DFT results

With transition-state theory on r²SCAN+rVV10, we obtain for the etch step (*Si)2(*SiH)Si(OH) + HCl(g) → (*Si)(*SiH)SiCl(OH) + *SiH (HCl breaking the Si-Si back bond) on Si(100)-(2×1), with one OH and one H on each dimer, and every OH on the same side of the row (1.18 nm² cell) (remark: this method missed its lab check on barriers; a lower path may exist) a log10 of the rate per empty site in s⁻¹ for gas-phase reactant at 1 Torr crossing the barrier at 25 °C of -25.9, a log10 of the rate per empty site in s⁻¹ for gas-phase reactant at 1 Torr crossing the barrier at 250 °C of -13.5, a log10 of the rate per empty site in s⁻¹ for gas-phase reactant at 1 Torr crossing the barrier at 600 °C of -6.8, a base-10 logarithm of the forward rate constant in s⁻¹ at 25 °C, with the adsorbed state as the initial state of -24.3, a base-10 logarithm of the forward rate constant in s⁻¹ at 250 °C, with the adsorbed state as the initial state of -8.2 and a base-10 logarithm of the forward rate constant in s⁻¹ at 600 °C, with the adsorbed state as the initial state of 0.4.

Calculations on the reaction O-H* + InMe3 → O-InMe2* + CH4 (first ligand exchange) on SiO2(101) surface (α-cristobalite) bearing 4.9 OH/nm² as single silanols (1.63 nm² supercell) with transition-state theory on ωB97M-V//r²SCAN+rVV10 (remark: r2SCAN+rVV10 missed its lab check on barriers) yield a base-10 logarithm of the per-site rate (s⁻¹, per free site) of barrier crossing from the gas at 1 Torr and 100 °C of 1.9, a base-10 logarithm of the per-site rate (s⁻¹, per free site) of barrier crossing from the gas at 1 Torr and 200 °C of 1.4, a base-10 logarithm of the per-site rate (s⁻¹, per free site) of barrier crossing from the gas at 1 Torr and 300 °C of 1.1, a base-10 logarithm of the per-site rate (s⁻¹, per free site) of barrier crossing from the gas at 1 Torr and 400 °C of 1.0, a base-10 logarithm of the rate constant (s⁻¹) at 100 °C, with the adsorbed state as the initial state of 3.6 and a base-10 logarithm of the rate constant (s⁻¹) at 200 °C, with the adsorbed state as the initial state of 5.4.